Calculated properties

ordered Cd0.5Zn0.5S0.5Se0.5 [P2/m] by SOGGA11 -> average volume per atom 19.6 Å3/atom
Ta2NbMo3 [I4/mmm], ordering with I4/mmm symmetry, 56% of pairs unlike by PET-OMat-S (machine-learned potential) -> average volume per atom 16.9 Å3/atom